Simulation summary

aluminum nitride (AlN), point defect Zr$_{Al}$, net charge 0, electron spin 1/2, roughly Cs local symmetry
functional: HSE06
total spin-up minus spin-down population of the Al atoms: 0.17 electrons
total spin-up minus spin-down population of the N atoms: 0.22 electrons
total spin-up minus spin-down population of the Zr atoms: 0.61 electrons

3C-SiC, V$_{C}$-Al$_{Si}$ pair, 3C stacking, Q = 0 e, electron spin 1/2, symmetry ≈ Cs
functional: PBEsol on HSE06 geometries
remark: another electronic state than HSE06's
total spin-up minus spin-down population of the Al atoms: 0.00 electrons
total spin-up minus spin-down population of the C atoms: 0.26 electrons
total spin-up minus spin-down population of the Si atoms: 0.74 electrons

alpha-quartz SiO$_2$ in No. 154, S$_{O}$-Al$_{Si}$ pair, 0 charge state, S = 1/2, symmetry close to C1
functional: HSE06
total spin-up minus spin-down population of the Al atoms: -0.01 electrons
total spin-up minus spin-down population of the O atoms: 0.16 electrons
total spin-up minus spin-down population of the S atoms: 0.84 electrons
total spin-up minus spin-down population of the Si atoms: 0.01 electrons

α-Al$_2$O$_3$, Hf$_{Al}$-Ca$_{Al}$ pair, +2 charge state, S = 1, near-C1 symmetry
functional: r2SCAN on HSE06 geometries
total spin-up minus spin-down population of the Al atoms: -0.03 electrons
total spin-up minus spin-down population of the Ca atoms: 0.03 electrons
total spin-up minus spin-down population of the Hf atoms: 0.00 electrons
total spin-up minus spin-down population of the O atoms: 2.00 electrons

HfZrO4 in Pc, Al on Zr's site next to Ga on Hf's site, polar orthorhombic phase, Hf and Zr in alternate (001) planes, charge -1, spin 1/2, about C1 symmetry
functional: PBEsol on HSE06 geometries
remark: this charge is never the stable one
total spin-up minus spin-down population of the Al atoms: -0.01 electrons
total spin-up minus spin-down population of the Ga atoms: 0.00 electrons
total spin-up minus spin-down population of the Hf atoms: 0.00 electrons
total spin-up minus spin-down population of the O atoms: 1.02 electrons
total spin-up minus spin-down population of the Zr atoms: -0.01 electrons

hexagonal La$_2$O$_3$, Al$_{La}$-Al$_{La}$ pair, +1 charge state, S = 1/2, symmetry close to C1
functional: r2SCAN on HSE06 geometries
total spin-up minus spin-down population of the Al atoms: 0.00 electrons
total spin-up minus spin-down population of the La atoms: -0.01 electrons
total spin-up minus spin-down population of the O atoms: 1.02 electrons

zircon (ZrSiO$_4$), V$_{O}$-Al$_{Si}$ pair, +2 charge state, S = 1/2, symmetry close to C1
functional: PBEsol on HSE06 geometries
total spin-up minus spin-down population of the Al atoms: 0.00 electrons
total spin-up minus spin-down population of the O atoms: 1.02 electrons
total spin-up minus spin-down population of the Si atoms: 0.00 electrons
total spin-up minus spin-down population of the Zr atoms: -0.02 electrons

Si, Se$_{Si}$-Al$_{Si}$ pair, spin-1/2 defect with charge 0 in a roughly C_3v configuration
functional: r2SCAN on HSE06 geometries
remark: probably depends on the cell's size
total spin-up minus spin-down population of the Al atoms: 0.02 electrons
total spin-up minus spin-down population of the Se atoms: 0.03 electrons
total spin-up minus spin-down population of the Si atoms: 0.95 electrons